Simulation summary

HSE06 run on zircon (ZrSiO4), lanthanum atom occupying a silicon lattice site finished: shortest La–O bond length, q = +3 = 2.05 Å, off-center distance of the La dopant, charge state +3 = 1.22 Å, shortest La–O bond length, q = +2 = 2.15 Å, off-center distance of the La dopant, charge state +2 = 0.72 Å, shortest La–O bond length, q = +1 = 2.12 Å, off-center distance of the La dopant, charge state +1 = 0.73 Å
DD-RSH-CAM run on rhombohedral YOF (R-3m), lanthanum atom occupying an yttrium lattice site (remark: this charge state isn't settled) finished: shortest La–O bond length, q = -2 = 2.37 Å, off-center distance of the La dopant, charge state -2 = 0.11 Å